First-principles data

PBEsol predicts that WMoTa4C2N4 in Cm, no. 8 has a mean distance from W to its 6 nearest neighbours of 2.201 Å and a mean distance from Mo to its 6 nearest neighbours of 2.204 Å.